Calculated properties

compound  symmetry  method  mean nearest-neighbour (NN) distance of silver for a coordination number of 12 [Å]
orthorhombic Cu6Ag2Ge (copper silver germanide)  Imm2, no. 44  DFT-r2SCAN  2.703